Calculated properties

At the HSE level, an N vacancy with added F near the interface of Al2O3 on GaN(0001) (0.9 Å into the GaN from interface 2, the N face, (000-1), of GaN against Al2O3) (remark: one site in one model; not checked against measurements) shows a F binding energy, interstitial reference 5.1 Å into the GaN (positive = bound), EF at the GaN midgap of 5.08 eV and an energy gained by moving F from an interstitial site 5.1 Å into GaN to the bound site, EF at the conduction-band edge of GaN of 2.84 eV.
At the r²SCAN ΔSCF on r²SCAN+rVV10 geometries level, an O atom (in C4H11O3Si; bonded to H and Si) of the adsorbed product of the step O-Si(OEt)3* + H2O → O-Si(OH)(OEt)2* + EtOH (earlier: Si(OEt)4 binds at O-H and loses OEt as EtOH) on OH-terminated m-HfO2(-111) (terminal OH: 2.3 nm⁻², bridging OH: 2.3 nm⁻²) (0.76 nm⁻² coverage) (remark: its lab check passed, but had no case like this; the product may have lower forms) shows a BE(O 1s) relative to E_vac of the surface prior to adsorption (single-line experimental calibration) of 536.94 eV, an O 1s chemical shift referenced to the substrate's own O 1s line of 1.74 eV, an O 1s BE shift from the substrate line (initial-state part only) of -0.25 eV and a final-state term of ΔEB(O 1s) relative to the substrate peak of 1.99 eV.
At the HISS level, S_O in zinc monoxide (net magnetization 0 μB (q = +2), 1 μB (q = +1)) (remark: one charge is never the lowest (negative U); one vibration describes it poorly; such barriers missed their lab check, and real ones can be far lower) shows a height of the crossing point above the initial-state minimum in the configuration coordinate diagram, hole capture at q = +1 of 0.99 eV.
At the PBEsol on r²SCAN geometries level, Ti on Pt's site in PtAl2 [Fm-3m] (remark: not checked against measurements) shows a dissolution energy of Ti with elemental bulk Ti and Pt as reference states of 4.35 eV.
At the LAK on r²SCAN geometries level, an In atom (bonded to 5 O; 3.14 Å from the defect) at interstitial H (charge -1; as a hydroxyl; nearest metals Ga at 2.4 Å, Ga at 2.8 Å, Zn at 2.8 Å, In at 2.9 Å and In at 3.1 Å) in non-crystalline In–Ga–Zn oxide with [In]:[Ga]:[Zn] = 2:3:1 (remark: such values missed their lab check, which had only other elements; a learned potential made the glass; it may ionize in a larger cell; metals trap two of the electrons, and in HSE06 such forms are almost never as stable as charge +1; includes a lasting rearrangement of the glass) shows an indium-115 quadrupolar coupling C_Q of 127 MHz.
According to PBEsol on HSE06 geometries, the Hf_Al-Hf_Al associate in alpha-aluminium oxide [R-3c, #167] (charge +1, spin 1/2, about D3 symmetry, nucleus: Al with 6 O at 1.81 to 2.00 Å, 2.92 Å from the atom with the most spin, mean of 6 alike) (remark: the isotropic part lacks core polarization) has an a_iso(²⁷Al) of 5.70 MHz and a ²⁷Al dipolar hyperfine coupling b (A∥ = a_iso + 2b) of 0.38 MHz.
According to r²SCAN, the Ti_Si-C_i associate in 4H-carborundum [P63mc, #186] (4H, 0 charge state, an Si site coordinated by 4 C (1.88–1.89 Å) and an C site coordinated by 4 Si (1.89 Å)) has a net Bader charge of one carbon atom located 1.0 Å from the centre of the defect of -1.21 e, a net Bader charge of one carbon atom located 1.4 Å from the centre of the defect of -1.33 e, a ⟨q_Bader⟩ over 2 C atoms at 2.2 Å from the defect centre of -2.54 e, a net Bader charge of one silicon atom located 2.7 Å from the centre of the defect of 2.75 e, a net Bader charge of one carbon atom located 2.8 Å from the centre of the defect of -2.59 e and a ⟨q_Bader⟩ over 2 Si atoms at 2.8 Å from the defect centre of 2.76 e.
According to HSE06 on r²SCAN geometries, an O atom (bonded to 3 Ga; 2.84 Å from the defect) at interstitial H (charge -1; as H on metal; nearest metals Ga at 1.5 Å, Ga at 2.7 Å, Ga at 2.9 Å, In at 3.2 Å and Ga at 3.3 Å) in amorphous ternary oxide containing indium and gallium in a mole ratio of 1 to 5 (remark: such values missed their lab check; a learned potential made the glass; usually not the lowest form at this charge; includes a lasting rearrangement of the glass) has a ¹⁷O quadrupolar coupling constant C_Q of 5.33 MHz.